Simulation summary

Q: What does DFT (r2SCAN) give for Sr6TiRu2O12 (space group C2/m)?
A: The valence-band separation Ev1 − Ev2 within the VBM spin channel is 0.01 eV.

Task: estimate the DFT (r2SCAN) result for triclinic C18H13AuFP (space group P-1).
Answer: r2SCAN Eg w/o SOC 3.11 eV

Task: estimate the hybrid DFT (HSE06) result for triclinic C16H11N3 (space group P-1).
Answer: computed E_gap 2.51 eV

Q: What does r2SCAN+rVV10 give for cubic InSnBi2 (space group Fm-3m)?
A: The cell volume per atom is 28.7 Å³ per atom.

Q: What does DFT (r2SCAN) give for tetragonal BaIn2Ga2 (space group I4/mmm)?
A: The 4s-projected electron count per Ga site in the occupied bands is 1.1, the normalized first moment of the occupied Ga 4s projected density of states about EF is -6.64 eV, the 4p-projected electron count per Ga site in the occupied bands is 2.4 and the normalized first moment of the occupied Ga 4p projected density of states about EF is -2.98 eV.

Task: estimate the r2SCAN+rVV10 result for monoclinic RhBi2 (space group C2/m).
Answer: orbital-resolved DOS at EF for Rh 4d (eV⁻¹ per Rh atom) 0.49, orbital-resolved DOS at EF for Bi 6s (eV⁻¹ per Bi atom) 0.036 and orbital-resolved DOS at EF for Bi 6p (eV⁻¹ per Bi atom) 0.45

Task: estimate the r2SCAN+U result for triclinic BaV13O18 (space group P1).
Answer: formation energy per atom -2.48 eV atom⁻¹

Task: estimate the DFT (r2SCAN) result for rhombohedral Pd3Pt2Cu6 (space group R-3m).
Answer: 4d-projected electron count per Pd site in the occupied bands 9.4, normalized first moment of the occupied Pd 4d projected density of states about EF -2.83 eV, 5d-projected electron count per Pt site in the occupied bands 9.1, normalized first moment of the occupied Pt 5d projected density of states about EF -3.59 eV, 3d-projected electron count per Cu site in the occupied bands 9.8 and normalized first moment of the occupied Cu 3d projected density of states about EF -2.40 eV

Task: estimate the DFT (r2SCAN) result for monoclinic Ag2As3Se6 (space group C2/m).
Answer: shortest As–Se bond length 2.64 Å and shortest Ag–Se bond length 2.75 Å

Task: estimate the DFT (r2SCAN) result for monoclinic YMn4B4 (space group P2/c).
Answer: average Bader charge of Y 1.76 e, average Bader charge of Mn 0.46 e and average Bader charge of B -0.90 e

When InF3 (R-3c) is measured, the formation enthalpy is -1189.9 kJ/mol, or -3.0831 eV/atom (298 K).
Q: What does DFT (r2SCAN) give for orthorhombic indium(III) fluoride (space group Pnma)?
A: The formation energy per atom is -2.78 eV atom⁻¹.

Q: What does DFT (r2SCAN) give for rhombohedral YRh4Ga3 (space group R-3m)?
A: The imaginary part of the dielectric constant due to interband transitions at 3 eV is 14 and the imaginary part of the dielectric constant due to interband transitions at 5 eV is 7.9.

Task: estimate the DFT (r2SCAN) result for Bi9Si6O26 (space group P1).
Answer: computed lowest direct bandgap 1.03 eV and computed band gap in the presence of spin-orbit coupling 0.97 eV

Task: estimate the DFT (r2SCAN) result for triclinic Y3Fe2Ru4 (space group P-1).
Answer: 4d-projected electron count per Y site in the occupied bands 2.1, normalized first moment of the occupied Y 4d projected density of states about EF -2.20 eV, 3d-projected electron count per Fe site in the occupied bands 6.6, normalized first moment of the occupied Fe 3d projected density of states about EF -2.82 eV, 4d-projected electron count per Ru site in the occupied bands 7.4 and normalized first moment of the occupied Ru 4d projected density of states about EF -2.36 eV

Task: estimate the DFT (r2SCAN) result for Ta3VMn4 (space group P4/mmm).
Answer: real dielectric function ε1(633 nm) 9.8 and imaginary part of the dielectric function at 633 nm 27

Task: estimate the DFT (r2SCAN) result for ZrCrB (space group P4/nmm).
Answer: shortest Cr–B bond length 2.26 Å and shortest Zr–B bond length 2.54 Å

Q: What does r2SCAN shifted to the HSE06 gap give for orthorhombic thallous chromate (space group Pnma)?
A: The refractive index n (λ → ∞) is 2.25, the high-frequency dielectric constant is 5.04, the refractive index at 589 nm is 2.37, the Δn (long-wavelength limit) is 0.083, the optical birefringence at 589 nm is 0.130 and the Abbe no. is 13.

Task: estimate the r2SCAN+rVV10 result for CoTaTe4 (space group Pmn21).
Answer: formation energy per atom -0.30 eV atom⁻¹

Task: estimate the r2SCAN+rVV10 result for orthorhombic rubidium triiodide (space group Pnma).
Answer: first-order pressure coefficient of the electronic gap -86.4 meV/GPa, computed bandgap volume deformation potential αV 1.00 eV, computed hydrostatic deformation potential of the lowest direct gap (dE/d ln V) 0.93 eV and bulk modulus of elasticity 11.6 GPa

Q: What does r2SCAN+rVV10 give for Ba6AgO2 (space group C2/c)?
A: The 5p-projected electron count per Ba site in the occupied bands is 5.9, the normalized first moment of the occupied Ba 5p projected density of states about EF is -14.32 eV, the 4d-projected electron count per Ag site in the occupied bands is 9.9, the normalized first moment of the occupied Ag 4d projected density of states about EF is -4.93 eV, the 2p-projected electron count per O site in the occupied bands is 5.3 and the normalized first moment of the occupied O 2p projected density of states about EF is -3.88 eV.

Task: estimate the DFT (r2SCAN) result for trigonal Sc3MgZn8 (space group P3m1).
Answer: mean Bader atomic volume of scandium 12.4 Å^3, mean Bader atomic volume of magnesium 6.7 Å^3 and mean Bader atomic volume of zinc 19.1 Å^3

Task: estimate the DFT (r2SCAN) result for Nb3Sb2S6 (space group P63/mcm).
Answer: 4d-projected electron count per Nb site in the occupied bands 4.2, 5s-projected electron count per Sb site in the occupied bands 1.9, normalized first moment of the occupied Sb 5s projected density of states about EF -8.82 eV, 5p-projected electron count per Sb site in the occupied bands 2.8, normalized first moment of the occupied Sb 5p projected density of states about EF -2.81 eV and 3p-projected electron count per S site in the occupied bands 4.4

Task: estimate the hybrid DFT (HSE06) result for monoclinic PrHo3S6 (space group P21/m) (remark: 4f levels left out).
Answer: computed E_gap 1.79 eV

Q: What does hybrid DFT (HSE06) give for tetragonal Cu3In3SiSe8 (space group P-4)?
A: The computed E_gap is 1.43 eV.